Simulation summary

Within r²SCAN+rVV10, RbCoGe2O6 (P-31m) is found to have a ρ_calc of 5.43 g/cm3, an E_compound − E_competing phases of 169 meV atom⁻¹ and a cohesive energy of 4.77 eV/atom.
Sr2BiAlO6 (C2/m) was studied in r2SCAN meta-GGA, where its ρ_calc equals 6.72 g/cm3 and its cohesive energy equals 5.13 eV/atom.